DFT results

Compound & Space group & Theory & Remark & ΔHf [eV/atom] \\
\hline
Rh2B & No. 58 & r2SCAN & - & -0.30 \\
Lu2Ni2Te & No. 187 & PBEsol & - & -0.74 \\
W2IrRu & No. 65 & PBEsol & - & -0.13 \\
LaIn2BiTe4 & No. 10 & LDA & doubtful: it includes the strain energy of another functional's geometry & -0.55 \\
Ca2BiSb2 & No. 71 & PBEsol & - & -0.74 \\
PdInAu2Sn2 & No. 160 & HSE06 & - & -0.22 \\
Nb2W4Mo3 & No. 164 & r²SCAN+SOC & - & -0.03 \\
HfZrTi2Ni4Ge4 & No. 6 & r²SCAN+rVV10 & - & -0.79 \\